Task: estimate the rev-vdW-DF2 result for SiOH(a) → OH(a) + Si(a) on the Ru(10-11) facet (remark: not checked against measurements).
Answer: reaction energy relative to isolated adsorbed species, without coadsorbate interactions 0.40 eV

Task: estimate the rev-vdW-DF2 result for the decomposition of surface-bound MoO<sub>2</sub>Br<sub>2</sub> to surface-bound MoO<sub>2</sub>Br and Br on Mo(110) with 10.7 coadsorbed O atoms per nm² (1.12 nm² of surface per periodic cell) (remark: this method puts whole depositions too far uphill; the layer rearranges into a higher form than its reference, and a lower one may exist; it may split as it lands; the layer has a lower arrangement that the search missed).
Answer: reaction energy relative to isolated adsorbed species, without coadsorbate interactions -0.59 eV